Simulation summary

When rhombohedral Co3 Ga2 Mn3 [R3m] is calculated with r2SCAN meta-GGA, the bulk elastic modulus is 145 GPa.
We ran PET-OMat corrected by r2SCAN on cubic Er1 F6 Fe1 [Fm-3m] and found that its max(αa, αb, αc) − min(αa, αb, αc) for 300–800 K (MD, DFT-corrected potential) is 0.0 ppm/°C.